## Se2S (space group C2, No. 5)
rev-vdW-DF2 results
volume: 24.5 Å³/atom